Calculated properties

At the MS-B86bl level, tetragonal Mo₅Ge₃ [I4/mcm] ([001] axis strained uniaxially by +1.5%) shows a density of states within about 0.4 eV of the Fermi level of 0.680 states/eV per atom.
According to PBEsol, tetragonal RuAl₂ [I4/mmm] has a volume of 13.7 Å³/atom.